Relaxed structures from a DFT study of Ga on Al's site at the Sb core of the 90° Shockley partial in AlSb (F-43m)

They can include metastable forms and reference structures, such as a clean host or a free molecule. Learned potentials proposed many of the starting structures, and made any amorphous part.

The defect in the dipole's cell (Al287GaSb288), relaxed in r2SCAN:
576
Lattice="21.3824 -21.4636 0.0156 23.9224 21.4636 -0.0279 0 0 17.4789" pbc="T T T"
Sb 22.247 -18.337 0.013
Al 24.747 -17.434 0.015
Sb 24.636 -14.757 0.01
Sb 17.071 -14.743 0.012
Al 19.602 -13.848 0.014
Sb 11.959 -11.171 0.023
Sb 19.564 -11.167 0.01
Sb 27.092 -11.154 0.002
Al 22.092 -10.278 0.008
Sb 22.128 -7.599 0.009
Sb 29.625 -7.614 0.001
Al 32.138 -6.753 0.024
Al 9.372 -6.665 0.019
Al 17.096 -6.689 0.002
Al 24.652 -6.701 0.005
Sb 32.201 -4.075 0.028
Sb 9.278 -3.987 0.02
Sb 24.783 -4.02 0.004
Al 4.174 -3.118 0.015
Al 19.794 -3.125 0.001
Al 27.31 -3.113 -0.004
Sb 20.168 -0.464 -0.002
Al 1.229 0.454 0.026
Sb 23.029 3.126 -0.001
Sb 38.587 3.089 0.014
Sb 15.637 3.261 -0.007
Al 25.565 4.04 -0.001
Al 41.112 4.042 -0.008
Al 18.128 4.081 0.003
Sb 18.203 6.736 0.008
Sb 25.689 6.715 0.002
Sb 33.328 6.653 0.036
Al 20.704 7.615 0.001
Al 28.224 7.603 0.008
Al 35.872 7.583 0.003
Sb 13.213 10.249 -0.013
Sb 20.727 10.282 0.007
Sb 28.266 10.284 0.003
Al 15.717 11.114 0.029
Al 23.23 11.187 -0.003
Al 30.799 11.179 0.017
Sb 23.188 13.863 -0.006
Sb 30.772 13.864 -0.002
Al 18.184 14.67 -0.008
Al 25.699 14.761 -0.009
Sb 25.582 17.437 -0.018
Al 20.546 18.315 -0.017
Sb 3.78 -0.453 0.094
Al 8.661 0.431 0.063
Al 33.304 3.949 0.09
Sb 15.694 13.774 0.074
Ga 34.713 -3.286 0.218
Al 15.098 0.673 0.319
Sb 35.236 -0.687 0.73
Al 12.733 0.661 1.402
Sb 37.882 -0.666 1.934
Sb 13.324 -3.889 2.019
Al 13.264 -6.594 2.118
Sb 31.342 -0.501 2.13
Al 26.473 0.467 2.108
Sb 11.941 3.17 2.058
Al 7.068 4.076 2.141
Al 9.476 7.63 2.12
Sb 18.487 -18.32 2.194
Al 21.002 -17.419 2.199
Sb 20.873 -14.746 2.195
Sb 28.366 -14.726 2.17
Al 15.756 -13.885 2.197
Al 23.388 -13.855 2.192
Sb 15.751 -11.182 2.19
Sb 23.345 -11.18 2.189
Sb 30.828 -11.181 2.167
Al 33.347 -10.364 2.183
Al 18.293 -10.277 2.197
Al 25.854 -10.277 2.19
Al 10.696 -10.228 2.212
Sb 33.336 -7.716 2.189
Sb 18.333 -7.588 2.203
Sb 25.882 -7.604 2.188
Sb 10.709 -7.516 2.2
Al 20.878 -6.702 2.195
Al 28.395 -6.723 2.183
Sb 5.493 -3.993 2.208
Sb 21.013 -4.021 2.2
Sb 28.495 -4.045 2.18
Al 38.258 -3.307 2.188
Al 31.006 -3.176 2.204
Al 15.971 -3.066 2.161
Al 23.556 -3.112 2.185
Al 8.02 -3.04 2.244
Sb 23.913 -0.445 2.167
Al 19.045 0.444 2.218
Al 42.791 0.477 2.153
Sb 4.607 3.116 2.182
Sb 19.298 3.118 2.189
Sb 26.838 3.131 2.172
Al 37.184 3.897 2.195
Al 21.806 4.027 2.189
Al 29.416 4.002 2.181
Al 14.386 4.148 2.15
Sb 37.134 6.616 2.18
Sb 21.927 6.702 2.188
Sb 29.506 6.691 2.185
Sb 14.452 6.79 2.186
Al 16.965 7.605 2.194
Al 24.44 7.615 2.187
Al 32.062 7.567 2.23
Sb 16.974 10.261 2.21
Sb 24.483 10.294 2.186
Sb 32.093 10.274 2.201
Al 19.47 11.158 2.192
Al 27.004 11.195 2.186
Sb 19.429 13.826 2.192
Sb 26.979 13.877 2.18
Al 21.92 14.74 2.181
Al 29.505 14.788 2.186
Sb 21.799 17.414 2.169
Al 24.288 18.33 2.165
Sb 23.928 21.002 2.172
Al 35.829 -6.865 2.297
Sb 16.552 -0.447 2.256
Al 5.104 0.46 2.252
Sb 34.538 3.03 2.321
Sb 35.795 -4.213 2.418
Sb 7.706 -0.367 2.413
Al 33.79 0.449 2.659
Sb 12.774 -0.404 3.935
Al 38.903 0.454 4.234
Sb 14.508 -7.517 4.34
Al 12.167 -3 4.264
Sb 27.591 -0.454 4.332
Sb 41.489 -0.461 4.277
Al 30.096 0.462 4.259
Sb 15.554 3.111 4.314
Al 41.107 4.031 4.344
Al 10.739 4.117 4.267
Sb 10.722 6.774 4.294
Al 20.545 18.335 4.346
Sb 22.256 -18.333 4.382
Al 24.757 -17.432 4.384
Sb 17.068 -14.754 4.376
Sb 24.63 -14.762 4.378
Al 19.6 -13.858 4.378
Al 27.13 -13.866 4.371
Sb 11.961 -11.183 4.389
Sb 19.567 -11.179 4.375
Sb 27.077 -11.2 4.371
Al 22.094 -10.287 4.374
Al 29.581 -10.329 4.358
Al 14.489 -10.227 4.365
Sb 29.574 -7.674 4.367
Sb 22.132 -7.609 4.372
Al 32.094 -6.896 4.374
Al 17.073 -6.656 4.385
Al 24.651 -6.703 4.37
Al 9.454 -6.539 4.391
Sb 32.091 -4.259 4.364
Sb 39.48 -4.103 4.405
Sb 17.171 -3.968 4.394
Sb 24.778 -4.027 4.366
Sb 9.484 -3.808 4.394
Al 4.146 -3.131 4.381
Al 19.761 -3.105 4.382
Al 27.299 -3.127 4.362
Sb 3.777 -0.46 4.375
Al 15.274 0.425 4.413
Al 1.252 0.463 4.355
Al 22.711 0.457 4.39
Sb 23.044 3.125 4.369
Sb 30.667 3.095 4.392
Sb 38.563 3.114 4.361
Sb 8.244 3.256 4.358
Al 18.056 4.007 4.366
Al 25.581 4.036 4.36
Sb 33.324 6.64 4.441
Sb 18.17 6.681 4.377
Sb 25.705 6.718 4.365
Al 13.216 7.64 4.366
Al 20.675 7.582 4.37
Al 28.24 7.617 4.366
Al 35.873 7.568 4.373
Sb 13.208 10.289 4.374
Sb 20.712 10.255 4.371
Sb 28.292 10.308 4.366
Al 15.726 11.108 4.402
Al 23.215 11.171 4.37
Al 30.829 11.227 4.376
Sb 15.71 13.758 4.445
Sb 23.177 13.847 4.365
Sb 30.84 13.932 4.364
Al 18.184 14.691 4.386
Al 25.686 14.749 4.362
Sb 25.562 17.423 4.351
Sb 20.155 -0.445 4.454
Al 33.292 3.933 4.507
Al 34.511 -3.306 4.598
Al 8.825 0.666 4.697
Sb 34.007 -0.686 5.144
Al 11.185 0.653 5.781
Sb 31.35 -0.672 6.312
Sb 11.914 3.166 6.434
Sb 30.831 -11.184 6.542
Sb 15.771 -11.15 6.546
Al 13.259 -6.595 6.546
Sb 13.314 -3.888 6.539
Al 30.956 -3.303 6.537
Sb 37.899 -0.511 6.473
Al 26.457 0.483 6.54
Al 42.775 0.462 6.466
Al 14.407 4.036 6.511
Al 21.794 4.014 6.549
Sb 14.437 6.705 6.532
Al 9.483 7.62 6.495
Al 24.437 7.601 6.55
Sb 26.968 13.857 6.544
Al 21.921 14.746 6.548
Al 29.491 14.761 6.543
Sb 21.802 17.425 6.534
Al 24.293 18.339 6.535
Sb 23.953 21.016 6.51
Sb 18.463 -18.332 6.56
Al 20.985 -17.432 6.566
Sb 20.862 -14.756 6.566
Sb 28.364 -14.719 6.572
Al 23.379 -13.867 6.564
Al 15.799 -13.838 6.561
Sb 23.333 -11.191 6.562
Al 18.311 -10.267 6.558
Al 25.843 -10.294 6.554
Al 33.34 -10.333 6.575
Al 10.697 -10.233 6.573
Sb 33.332 -7.682 6.585
Sb 18.35 -7.588 6.553
Sb 25.862 -7.624 6.558
Sb 10.708 -7.521 6.571
Al 35.837 -6.851 6.64
Al 28.374 -6.761 6.555
Al 20.891 -6.703 6.557
Sb 28.443 -4.096 6.555
Sb 5.467 -4.028 6.557
Sb 21.026 -4.027 6.551
Al 38.219 -3.192 6.567
Al 7.981 -3.063 6.559
Al 23.568 -3.118 6.554
Al 15.928 -3.034 6.602
Sb 23.936 -0.454 6.564
Al 4.891 0.45 6.603
Al 18.832 0.452 6.622
Sb 4.602 3.126 6.559
Sb 19.272 3.11 6.555
Sb 26.821 3.144 6.554
Al 29.382 4.034 6.551
Al 37.279 4.02 6.581
Al 7.072 4.084 6.57
Sb 21.921 6.693 6.554
Sb 29.494 6.715 6.559
Sb 37.193 6.705 6.557
Al 16.941 7.578 6.562
Al 32.045 7.598 6.597
Sb 16.965 10.241 6.584
Sb 24.479 10.28 6.552
Sb 32.086 10.296 6.568
Al 19.467 11.134 6.557
Al 27.001 11.178 6.551
Sb 19.439 13.8 6.556
Sb 35.805 -4.199 6.716
Sb 7.378 -0.444 6.654
Sb 34.741 3.088 6.699
Sb 16.222 -0.364 6.771
Al 35.471 0.501 7.023
Sb 11.151 -0.431 8.295
Al 11.796 -3.028 8.625
Al 39.151 0.448 8.605
Al 30.356 0.458 8.614
Al 10.751 4.101 8.632
Sb 24.635 -14.757 8.749
Al 27.124 -13.82 8.743
Sb 19.564 -11.168 8.75
Sb 27.091 -11.155 8.742
Al 14.499 -10.258 8.736
Al 22.092 -10.279 8.748
Al 29.604 -10.286 8.727
Sb 14.541 -7.566 8.708
Sb 22.127 -7.599 8.748
Sb 29.622 -7.618 8.74
Al 17.096 -6.689 8.741
Al 24.651 -6.701 8.745
Sb 39.474 -4.13 8.725
Sb 17.227 -4.013 8.736
Sb 24.782 -4.021 8.744
Al 19.794 -3.125 8.741
Al 27.308 -3.114 8.736
Sb 20.168 -0.464 8.737
Sb 27.764 -0.453 8.661
Sb 41.654 -0.468 8.686
Al 22.693 0.46 8.724
Sb 8.307 3.12 8.723
Sb 23.029 3.126 8.738
Sb 30.698 3.116 8.71
Sb 15.637 3.262 8.732
Al 25.565 4.04 8.738
Al 41.112 4.042 8.731
Al 18.128 4.082 8.743
Sb 18.203 6.737 8.748
Sb 25.689 6.715 8.741
Sb 10.714 6.755 8.678
Al 13.221 7.598 8.716
Al 20.703 7.616 8.741
Al 28.225 7.603 8.747
Al 35.872 7.583 8.742
Sb 13.214 10.25 8.726
Sb 20.727 10.283 8.746
Sb 28.266 10.284 8.742
Al 23.229 11.187 8.737
Sb 23.188 13.863 8.733
Sb 30.772 13.864 8.738
Al 18.182 14.671 8.732
Al 25.698 14.761 8.731
Sb 25.581 17.437 8.721
Al 20.545 18.314 8.722
Sb 22.247 -18.338 8.752
Al 24.747 -17.435 8.755
Sb 17.071 -14.742 8.751
Al 19.602 -13.848 8.753
Sb 11.959 -11.171 8.763
Al 32.133 -6.756 8.763
Al 9.372 -6.665 8.758
Sb 32.193 -4.078 8.762
Sb 9.278 -3.987 8.759
Al 4.174 -3.119 8.754
Sb 3.78 -0.453 8.834
Al 8.661 0.431 8.803
Al 1.229 0.454 8.765
Sb 38.587 3.09 8.753
Al 33.304 3.951 8.829
Sb 33.328 6.654 8.775
Al 15.717 11.118 8.769
Al 30.799 11.179 8.755
Sb 15.691 13.778 8.815
Al 34.713 -3.28 8.955
Al 15.098 0.673 9.058
Sb 35.247 -0.669 9.475
Al 12.733 0.661 10.141
Sb 37.892 -0.664 10.674
Sb 13.324 -3.889 10.759
Al 26.472 0.467 10.847
Sb 11.942 3.17 10.797
Sb 18.486 -18.32 10.934
Al 21.002 -17.419 10.938
Sb 20.873 -14.746 10.934
Sb 28.366 -14.725 10.91
Al 15.756 -13.884 10.937
Al 23.388 -13.855 10.932
Sb 15.751 -11.182 10.93
Sb 23.345 -11.18 10.929
Sb 30.828 -11.18 10.907
Al 33.347 -10.362 10.923
Al 18.293 -10.277 10.937
Al 25.854 -10.278 10.93
Sb 33.336 -7.713 10.929
Sb 18.334 -7.588 10.942
Sb 25.882 -7.605 10.928
Sb 10.709 -7.515 10.94
Al 20.878 -6.701 10.935
Al 28.394 -6.723 10.922
Al 13.264 -6.593 10.857
Sb 5.493 -3.993 10.947
Sb 21.013 -4.021 10.94
Sb 28.494 -4.045 10.921
Al 38.258 -3.307 10.932
Al 31.004 -3.177 10.942
Al 15.971 -3.066 10.9
Al 23.557 -3.112 10.925
Sb 31.343 -0.501 10.869
Sb 23.913 -0.445 10.907
Al 42.792 0.477 10.893
Sb 4.607 3.116 10.922
Sb 19.298 3.119 10.928
Sb 26.838 3.131 10.911
Al 37.183 3.899 10.935
Al 21.806 4.028 10.928
Al 29.416 4.002 10.92
Al 7.068 4.076 10.88
Al 14.386 4.148 10.889
Sb 37.135 6.618 10.92
Sb 21.927 6.703 10.927
Sb 29.506 6.691 10.924
Sb 14.452 6.791 10.925
Al 9.476 7.631 10.86
Al 16.964 7.607 10.934
Al 24.44 7.615 10.926
Sb 24.483 10.294 10.925
Sb 32.093 10.275 10.94
Al 19.47 11.159 10.931
Al 27.004 11.195 10.925
Sb 19.429 13.827 10.931
Sb 26.979 13.877 10.92
Al 21.92 14.741 10.92
Al 29.505 14.788 10.925
Sb 21.799 17.414 10.908
Al 24.288 18.33 10.905
Sb 23.928 21.002 10.912
Al 10.696 -10.228 10.952
Al 35.83 -6.86 11.042
Al 8.02 -3.04 10.983
Sb 16.551 -0.447 10.995
Al 19.045 0.444 10.958
Al 5.104 0.46 10.992
Al 32.062 7.568 10.97
Sb 16.973 10.264 10.95
Sb 34.535 3.039 11.064
Sb 35.793 -4.208 11.171
Sb 7.705 -0.367 11.152
Al 33.79 0.458 11.398
Sb 12.774 -0.404 12.674
Al 12.166 -3 13.004
Sb 41.488 -0.46 13.016
Al 30.096 0.463 12.998
Al 38.902 0.457 12.977
Al 10.74 4.117 13.006
Sb 10.722 6.774 13.033
Sb 22.256 -18.333 13.122
Al 24.757 -17.432 13.124
Sb 17.068 -14.753 13.116
Sb 24.63 -14.762 13.117
Al 19.6 -13.858 13.117
Al 27.13 -13.866 13.11
Sb 11.961 -11.182 13.128
Sb 19.567 -11.178 13.115
Sb 27.078 -11.199 13.11
Al 22.094 -10.287 13.114
Al 29.581 -10.328 13.097
Al 14.489 -10.226 13.105
Sb 29.575 -7.674 13.107
Sb 22.132 -7.609 13.112
Sb 14.508 -7.516 13.079
Al 32.094 -6.894 13.115
Al 17.073 -6.655 13.124
Al 24.652 -6.703 13.11
Al 9.454 -6.539 13.13
Sb 32.09 -4.258 13.103
Sb 39.481 -4.103 13.146
Sb 17.171 -3.967 13.134
Sb 24.78 -4.027 13.106
Sb 9.484 -3.808 13.133
Al 4.146 -3.131 13.12
Al 19.762 -3.105 13.121
Al 27.302 -3.127 13.103
Sb 3.777 -0.46 13.115
Sb 27.592 -0.454 13.071
Al 1.252 0.463 13.095
Al 22.711 0.457 13.129
Sb 15.554 3.111 13.053
Sb 23.044 3.125 13.108
Sb 30.666 3.096 13.132
Sb 38.562 3.116 13.101
Sb 8.244 3.257 13.097
Al 18.055 4.007 13.105
Al 25.581 4.036 13.099
Al 41.107 4.032 13.083
Sb 18.17 6.681 13.116
Sb 25.705 6.718 13.104
Al 13.216 7.641 13.106
Al 20.675 7.582 13.11
Al 28.24 7.618 13.105
Al 35.873 7.569 13.113
Sb 13.208 10.289 13.113
Sb 20.712 10.255 13.11
Sb 28.293 10.308 13.105
Al 15.726 11.109 13.144
Al 23.215 11.171 13.11
Al 30.829 11.227 13.115
Sb 23.177 13.847 13.105
Sb 30.84 13.933 13.103
Al 18.184 14.691 13.126
Al 25.686 14.748 13.101
Sb 25.562 17.423 13.091
Al 20.545 18.335 13.087
Sb 20.155 -0.445 13.193
Al 15.274 0.425 13.152
Al 33.29 3.937 13.25
Sb 33.323 6.643 13.182
Sb 15.71 13.759 13.188
Al 34.51 -3.304 13.352
Al 8.824 0.666 13.436
Sb 34.007 -0.682 13.881
Al 11.185 0.653 14.52
Sb 31.352 -0.668 15.051
Sb 37.898 -0.511 15.214
Al 42.774 0.462 15.206
Sb 11.913 3.166 15.173
Al 9.483 7.62 15.235
Sb 18.463 -18.332 15.299
Al 20.985 -17.432 15.305
Sb 20.862 -14.756 15.306
Sb 28.364 -14.719 15.311
Al 23.379 -13.866 15.304
Al 15.799 -13.838 15.301
Sb 23.334 -11.19 15.302
Sb 30.831 -11.183 15.282
Sb 15.771 -11.15 15.285
Al 18.311 -10.267 15.298
Al 25.843 -10.292 15.293
Al 33.34 -10.333 15.314
Al 10.697 -10.233 15.313
Sb 33.332 -7.682 15.325
Sb 18.35 -7.587 15.292
Sb 25.864 -7.622 15.297
Sb 10.708 -7.521 15.31
Al 28.377 -6.759 15.295
Al 20.891 -6.702 15.296
Al 13.259 -6.595 15.285
Sb 28.449 -4.094 15.297
Sb 5.467 -4.028 15.296
Sb 21.026 -4.027 15.291
Sb 13.314 -3.888 15.278
Al 30.964 -3.299 15.279
Al 38.218 -3.192 15.309
Al 7.981 -3.063 15.298
Al 23.569 -3.118 15.293
Al 15.928 -3.034 15.341
Sb 23.937 -0.454 15.303
Al 4.891 0.45 15.343
Al 26.458 0.483 15.279
Sb 4.602 3.126 15.298
Sb 19.272 3.109 15.294
Sb 26.82 3.145 15.294
Al 14.407 4.036 15.25
Al 21.794 4.014 15.288
Al 29.381 4.035 15.291
Al 37.278 4.02 15.322
Al 7.072 4.084 15.31
Sb 14.437 6.704 15.272
Sb 21.921 6.693 15.293
Sb 29.494 6.716 15.299
Sb 37.193 6.705 15.296
Al 16.942 7.576 15.301
Al 24.437 7.601 15.289
Al 32.044 7.599 15.338
Sb 16.966 10.239 15.324
Sb 24.479 10.28 15.291
Sb 32.086 10.296 15.308
Al 19.467 11.133 15.297
Al 27.001 11.178 15.29
Sb 19.44 13.799 15.295
Sb 26.968 13.857 15.284
Al 21.921 14.746 15.287
Al 29.491 14.761 15.283
Sb 21.803 17.425 15.274
Al 24.294 18.339 15.275
Sb 23.952 21.016 15.25
Al 35.836 -6.849 15.384
Sb 7.378 -0.444 15.394
Al 18.832 0.451 15.361
Sb 34.741 3.086 15.44
Sb 35.804 -4.195 15.468
Sb 16.222 -0.364 15.51
Al 35.469 0.498 15.762
Sb 11.151 -0.431 17.034
Al 39.147 0.446 17.348
Sb 14.541 -7.566 17.448
Al 11.796 -3.028 17.365
Sb 27.765 -0.452 17.401
Sb 41.652 -0.468 17.426
Al 30.357 0.459 17.353
Sb 30.698 3.117 17.45
Al 10.751 4.101 17.371
Sb 10.714 6.754 17.417
Al 27.124 -13.819 17.483
Al 14.499 -10.258 17.476
Al 29.605 -10.284 17.466
Sb 39.477 -4.132 17.463
Sb 17.227 -4.013 17.475
Al 22.693 0.461 17.463
Sb 8.307 3.12 17.463
Al 13.221 7.597 17.455
